{"compound": "the reaction AlH2(acac)* → AlH(acac)* + H* on Al/Cu-terminated η2-CuAl(001) (axes b < c < a)", "system": "acac: acetylacetonate", "method": "r²SCAN+rVV10//rev-vdW-DF2", "remark": "the same calculation in rev-vdW-DF2 missed its lab check", "activation energy from the adsorbed reactant [eV]": 0.67, "transition-state energy referenced to the vapor-phase reactant [eV]": -2.23}
{"compound": "bare (001) surface of monoclinic HfO2", "system": "C atom (bonded to 2 C and F) of intact adsorbed hexafluorobutadiene, adsorbed at a surface density of 0.95 × 10¹⁴ per cm²", "method": "HSE06 ΔSCF on r²SCAN+rVV10 geometries", "remark": "not checked against measurements; the surface is metastable, as it has a lower form; at best metastable, as a reacted form is lower; a bond of the surface opens", "C 1s core-level shift (CLS) vs. C bonded to 2 C and F in gas-phase C4F6 [eV]": -1.29}
{"compound": "Si-rich hydrogenated amorphous silicon nitride (a-SiN:H, 13 at.% H, Si52N56H16 supercell)", "system": "reaction Si-H + HBr → Si-Br + H2 of one molecule with one Si-H bond, at a representative 1.48 Å bond, Si site with 1 H, 2 N and 1 Si, departing H bonded to 1 Si", "method": "rev-vdW-DF2 on r²SCAN+rVV10 geometries", "remark": "barely checked against measurements; the glass is a bond-switching model; probably about 0.2 eV too low, to judge by coupled cluster on molecules; the highest of 3 saddles; a higher saddle may lie on the way", "saddle-point energy (isolated molecule + pristine glass taken as zero) [eV]": 1.76}
{"compound": "SiO2(101) (α-cristobalite, 4.9 single silanols/nm²)", "system": "band of the Hf-O stretch of O bonded to Hf and Zn (mixed with the motion of the slab's own bonds; one mode per cell) at the reacting site after the step Hf-O-H* + ZnEt2 → Hf-O-ZnEt* + C2H6 (earlier: HfCl4 binds at O-H and loses Cl as HCl, then H2O replaces the grafted group's Cl with OH, releasing HCl (three times)), lateral cell size 1.6 nm²", "method": "GGA-PBEsol", "remark": "not checked against measurements; another conformer than in r2SCAN+rVV10; the product may have lower forms; less sure, as it couples to atoms that were held; rough, from few k-points", "total in-plane IR intensity per cell (both components added) [km/mol]": 15}
{"compound": "In-Zn-O in the amorphous phase (In:Zn at. ratio 1:5)", "system": "In atom (bonded to 4 O and 1 H; to 5 O without the defect; 2.34 Å from the defect) at an O vacancy holding two H (charge +2; as one H on metal and a hydroxyl; the missing O was bonded to 2 In and 2 Zn; nearest metals Zn at 1.8 Å, In at 2.4 Å, In at 2.4 Å, Zn at 2.8 Å and Zn at 3.6 Å)", "method": "LAK on r²SCAN geometries", "remark": "such values missed their lab check, which had only other elements; a learned potential made the glass", "¹¹⁵In NMR quadrupolar coupling parameter C_Q [MHz]": -236}
{"compound": "gas-phase proton-transfer reaction SiH2I2 + CH3CH(CH3)OH → SiH2IOCH(CH3)2 + HI", "method": "transition-state theory with Eckart tunneling on ωB97M-V//ωB97X-D3(BJ)", "remark": "this method missed its lab check on rates", "log10 rate constant (cm3 molecule-1 s-1, 100 °C, high-P limit)": -17.8, "log10 rate constant (cm3 molecule-1 s-1, 200 °C, high-P limit)": -17.3, "log10 rate constant (cm3 molecule-1 s-1, 300 °C, high-P limit)": -17.0, "log10 rate constant (cm3 molecule-1 s-1, 400 °C, high-P limit)": -16.8}
{"compound": "wurtzite gallium mononitride", "space_group": "P6_3mc", "system": "K_Ga center, charge -1, spin 1/2, about Cs symmetry, nucleus: K with 5 N at 2.33 to 3.12 Å, part of the defect, 2.33 Å from the atom with the most spin", "method": "DD-PBE0 on HSE06 geometries", "remark": "the isotropic part lacks core polarization", "A_iso(³⁹K) [MHz]": 8.38, "b for ³⁹K (A∥ = a + 2b) [MHz]": 6.89}
{"compound": "titanium(III) nitride (TiN)", "space_group": "Fm-3m", "system": "pure shear stress on the (111) plane in the [11-2] direction", "method": "r²SCAN", "remark": "past the first instability in r2SCAN", "d(Ti–N) of the most stretched bond at shear strain γ = 38.5% [Å]": 2.409, "d(Ti–N) of the most stretched bond at shear strain γ = 42% [Å]": 2.449, "d(Ti–N) of the most stretched bond at shear strain γ = 45.5% [Å]": 2.489, "d(Ti–N) of the most stretched bond at shear strain γ = 49% [Å]": 2.532, "d(Ti–N) of the most stretched bond at shear strain γ = 52.5% [Å]": 2.577}